Calculated properties

At the PBEsol level, Mo segregated at the fcc Cu Σ5 (310)[001] symmetric tilt GB (substituting for Cu, 2.47 solute atoms per nm²) (remark: the functionals differ on the solute's moment) shows a m_Mo, magnetic moment of the Mo solute of 0.00 μ_B.